Computed values

Crystal; Functional; net magnetic moment μ [Bohr magnetons per atom]
trirutile NiTa2O6; PBEsol; 0.22